First-principles data

Formula  Space group  System  Functional  Result
Ba2AgSbO6  I4/m  -  HSE06  calculated band gap 2.1 eV
LiLaAu2Zn2  C2/m  -  r2SCAN  lattice constant a 7.803 Å; lattice constant b 4.503 Å; lattice constant c 6.766 Å; density 9.367 g/cm³; mean distance to the nearest neighbour 2.758 Å; mean distance from Li to its 12 nearest neighbours 2.921 Å
MgCdSSe  Pmc21  Te substituting for Se, 1 in 8  HSE06  lattice constant a 4.223 Å; lattice constant b 7.268 Å; lattice constant c 6.817 Å; mean distance from the doped site to its 4 nearest neighbours 2.771 Å; change in volume per atom 1.411 %
TiN  -  Li_Ti, 1 in 16  r2SCAN+rVV10  substitution energy 1.5 eV